reaction Ru(MeCp)2* → Ru(MeCp)* + (MeCp)* on Ru(0001) by RPBE//rev-vdW-DF2 (remark: this method puts whole depositions too far uphill) -> energy change of the surface reaction, each species adsorbed on its own -1.63 eV
the reaction MoOCl3* + AlH2* → AlH2Cl* + MoOCl2* on Mo(110) by r2SCAN+rVV10//rev-vdW-DF2 (remark: this method puts whole depositions too far uphill) -> energy change of the surface reaction, each species adsorbed on its own -0.09 eV